Calculated properties

wurtzite GaN (space group P63mc), Sc on Ga's site next to interstitial Be by hybrid DFT (HSE06) (remark: at or just beyond a band edge in HSE06) => transition level ε(+2/+1) measured from the VBM 3.30 eV, transition level ε(+2/+1) measured down from the CBM -0.10 eV